Computed values

the reaction SiO* → O* + Si* on Mo(110) precovered with 10.7 O per nm² (1.12 nm² cell) was studied in optB88-vdW//rev-vdW-DF2 (remark: the same calculation in rev-vdW-DF2 missed its lab check on clean surfaces' barriers; the layer has a lower arrangement that the search missed; the saddle has no imaginary mode on a rigid slab; the layer rearranges into a higher form than its reference, and a lower one may exist), where its forward barrier Ea,fwd, referenced to the adsorbed reactant equals 0.76 eV, its reverse activation barrier from the separately adsorbed products equals 1.02 eV and its transition-state destabilisation relative to the clean surface, both energies referenced to the gas (positive = less stable) equals 1.27 eV.

the reaction N2H4* → 2 NH2* on Rh(111) precovered with 4.0 Cl per nm² (1.01 nm² cell) was studied in RPBE//rev-vdW-DF2, where its forward barrier Ea,fwd, referenced to the adsorbed reactant equals 0.48 eV, its reverse activation barrier from the separately adsorbed products equals 1.39 eV and its transition-state destabilisation relative to the clean surface, both energies referenced to the gas (positive = less stable) equals 0.16 eV.

the reaction Ti(CH3CH(CH3)O)2(NH)* → Ti(CH3CH(CH3)O)2N* + H* on N/Ti-terminated TiN(100) was studied in RPBE//rev-vdW-DF2, where its forward barrier Ea,fwd, referenced to the adsorbed reactant equals 1.38 eV.

the reaction CH2C(C)CC(CH)CH* → CH2C(C)CCCH* + CH* on Ru(10-15) was studied in optB88-vdW//rev-vdW-DF2 (remark: the same calculation in rev-vdW-DF2 missed its lab check), where its forward barrier Ea,fwd, referenced to the adsorbed reactant equals 0.66 eV.

Within RPBE//rev-vdW-DF2, CH3CH(CH3)NH(a) → CH3CH(CH3)N(a) + H(a) on the Al-terminated (001) face of θ-CuAl2 is found to have a forward barrier Ea,fwd, referenced to the adsorbed reactant of 1.30 eV.

the reaction IrO(cod)* → IrO* + cod* on Ir(111) (cod: 1,5-cyclooctadiene) was studied in rev-vdW-DF2 (remark: this method missed its lab check), where its forward barrier Ea,fwd, referenced to the adsorbed reactant equals 1.92 eV.

Within optB88-vdW//rev-vdW-DF2, the reaction Sc(CH3C(O)CHC(CH2)O)(acac)2* → Sc(acac)2* + CH3C(O)CHC(CH2)O* on Al/Sc-terminated Al3Sc(111) (acac: acetylacetonate) (remark: the same calculation in rev-vdW-DF2 missed its lab check) is found to have a forward barrier Ea,fwd, referenced to the adsorbed reactant of 0.69 eV.

Ir(CO)2* → Ir(CO)* + CO* over the Si-terminated (011) facet of IrSi (b < a < c) was studied in rev-vdW-DF2 (remark: this method missed its lab check; the barrier may be too low, as DFT didn't follow the whole path), where its forward barrier Ea,fwd, referenced to the adsorbed reactant equals 1.22 eV.